## orthorhombic Cs3H2F (Immm, No. 71), ε_biax = -0.75% in the (001) plane
DD-RSH-CAM+SOC results
calculated minimum direct band gap: 5.437 eV